Computed values

We ran PET-OMat-S (machine-learned potential) on HgBeS2 (space group Pmc21) and found that its V/N is 19.8 Å3/atom.
We ran SevenNet-0+D3(BJ) (machine-learned potential) on RbNaCdTe2 (space group I-4m2) and found that its V/N is 33.0 Å3/atom.
When L12 Al3Ti is calculated with PET-OMAD-S (machine-learned potential), the isotropic shear modulus μ (Hill approximation) is 58.81 GPa, the Hill-averaged Young's modulus is 147.0 GPa, the C11 is 163.2 GPa, the C12 is 65.02 GPa, the C44 is 66.37 GPa and the maximum zone-centre phonon frequency ω_max of the modelled cell is 337.8 1/cm. As measured, Al3Ti (tI8, I4/mmm) has a shear modulus of 93 GPa (polycrystal, average of single-crystal constants). As measured, Al3Ti (I4/mmm) has a Young's modulus of 220 GPa (nanoindentation).
When Au2Pd2SnSb (space group I4mm) is calculated with r²SCAN, the lowest ω_opt(Γ) (< 0 if imaginary) is 50.45 1/cm.
When SnB2O3H2 (space group P31m) (keeping the SnB2O3F2 lattice) is calculated with r²SCAN, the calculated min. direct gap is 4.646 eV.
We ran r²SCAN on Na2FrAsSe4 (space group I-42m) and found that its calculated min. direct gap is 1.690 eV.
We ran MACE-MPA-0 (machine-learned potential) on Ga2Cu2Ge (space group P-3m1) and found that its E_f is 0.04 eV/atom.
We ran r²SCAN on SrBaTi2N4 (space group P4mm) and found that its ρ_calc is 5.110 g/cm^3, its average nearest-neighbour interatomic distance is 2.119 Å, its lattice parameter along the a axis is 3.938 Å, its length of lattice vector c is 7.892 Å and its Ba-site bond length averaged over the 5 nearest neighbours is 2.780 Å.
We ran PET-MAD-S 1.6 (machine-learned potential) on SnCu2BeSeS3 (space group P1) (at 5 gigapascals) (remark: without LO-TO splitting) and found that its top zone-centre optical mode is 562 1/cm.
We ran optB88-vdW on Pd5CaSi (space group P4/mmm) (remark: doubtful: it includes the strain energy of another functional's geometry) and found that its E_f is -0.59 eV/atom.
We ran MS-B86bl on Ag10SiGe (space group Imm2) and found that its V/N is 16.9 Å3/atom.
We ran HISS on AlIn4P2Sb3 (space group R3m) and found that its calculated Eg is 0.39 eV.
When Sr2LiAsO (space group P4/mmm) is calculated with HSE12s, the calculated Eg is 0.51 eV.
We ran r²SCAN on NaCl-type InSe ((001)-plane biaxial strain: +2.25%) (remark: doubtful: the k-mesh, or the interpolation on it, may be too coarse) and found that its average nearest-neighbour interatomic distance is 2.857 Å, its shortest bond length from Se to its first coordination sphere is 2.857 Å and its ε⊥ (normal to the (001) plane) is -2.533 %.
We ran r²SCAN on AlZn3Pd3Ba3Si2 (space group Cm) and found that its V/N is 23.9 Å3/atom.
We ran HISS on CaO2 (space group Immm) and found that its calculated Eg is 5.44 eV.
We ran GGA-PBEsol on YMg6Sr (space group P4/mmm) and found that its calculated Eg is 0.00 eV.
We ran r²SCAN on Al7P3As2Sb2 (space group R3m) and found that its hole effective mass (harmonic mean over directions) is 0.314 mₑ.
We ran GGA-PBEsol on PdTa (space group P4/mmm) and found that its V/N is 15.8 Å3/atom.
We ran r²SCAN on Pt2YLa (space group Amm2) and found that its V/N is 23.7 Å3/atom.
We ran GGA-PBEsol on Cd2TaTi (space group P4/mmm) and found that its compression modulus is 116 GPa.
When alpha-V2O5 (space group Pmmn) (+3% biaxial strain in the (100) plane) is calculated with GGA-PBEsol, the static relative permittivity is 16.3. As measured, unstrained V2O5 (Pmmn) has a static permittivity of 13.8.
When ZnFe6Ge (space group P4/mmm) ((001)-plane biaxial strain: +1.6%) is calculated with AM05, the mean density of states in a window of roughly ±0.2 eV centred on EF is 0.506 states/eV per atom, the near-EF spin polarization is -36.87 % and the largest on-site spin moment is 2.468 Bohr magnetons.
When LaCa2O3 (space group P-3m1) is calculated with GGA-PBEsol, the E_f is -2.96 eV/atom.